First-principles data

[hybrid DFT (HSE06)] Al₂O₃/In₀.₅Ga₀.₅As(110) interface with a nearby arsenic vacancy, 3.1 Å into the In0.5Ga0.5As from interface 1, the upper (110) face of In0.5Ga0.5As against Al2O3, at a site bonded to 2 Ga + 2 In (remark: one site in one model; includes a wider rearrangement of the stack; not converged with the cell's size; this method missed its lab check): disproportionation energy U_eff for 2 D^q → D^(q+1) + D^(q−1), q = +1 = 0.76 eV, disproportionation energy U_eff for 2 D^q → D^(q+1) + D^(q−1), q = 0 = 0.09 eV, disproportionation energy U_eff for 2 D^q → D^(q+1) + D^(q−1), q = -1 = 0.59 eV, disproportionation energy U_eff for 2 D^q → D^(q+1) + D^(q−1), q = -2 = -0.10 eV
[hybrid DFT (HSE06)] 2H-AlN, P atom occupying a N lattice site (P(N)), net spin 0 μB at charge +2 and 1 μB at charge +1, in a metastable form at charge +2: trap level Et − Ev (+1/+2) = 0.55 eV, trap depth Ec − Et (+1/+2) = 5.05 eV